Simulation summary

Zn3Al in P-6m2, hexagonal was studied in PBEsol, where its electronic DOS in a window of about ±0.2 eV centered on the Fermi energy equals 0.376 states/eV per atom, its intraband plasma frequency ω_p (isotropic average) equals 9.793 eV, its intraband plasma frequency ω_p (E ∥ ab) equals 9.158 eV, its unscreened plasma frequency along c equals 10.95 eV, its ρ × λ (directional average) equals 6.614 10⁻¹⁶ Ω m² and its basal-plane resistivity scaling figure of merit (ρ_0λ) equals 7.075 10⁻¹⁶ Ω m².

wurtzite BeS in P63mc (at 8 GPa) was studied in LDA, where its volume equals 13.0 A^3/atom.

MgGa2GeN4 in I-42m, tetragonal was studied in PBEsol (remark: without LO-TO splitting), where its highest phonon wavenumber at q = 0 (without LO–TO splitting) equals 708 1/cm.

ZrVGa in I4/mmm, tetragonal (same cell size and shape as ZrVSn) was studied in r²SCAN, where its theoretical energy gap equals 0.00 eV.